a mean-field microkinetic model on optB88-vdW//rev-vdW-DF2 (worse than guessing on published processes) gives a two-step thermal ALD cycle Cu(hfac)(cod) → O$_3$ depositing Cu on Cu(111) (doses: 10 Pa for 2 s then 100 Pa for 10 s, with 5 s purges, cod: 1,5-cyclooctadiene, hfac: hexafluoroacetylacetonate) (remark: this model missed its lab check; the growth of metal is probably false, as such processes give oxides; the precursor already loosens a ligand as it lands; the model has no sink for the precursor's carbon, so any that stays limits growth; saturation is unsure, as dense layers rebuild the surface; no growth of Cu, with solid C favoured; that may be false, as this functional puts deposition too far uphill) a net Cu deposition per ALD cycle at 200 °C of 0.00 atoms/nm², a net Cu deposition per ALD cycle at 300 °C of 0.00 atoms/nm² and a net Cu deposition per ALD cycle at 400 °C of 0.00 atoms/nm².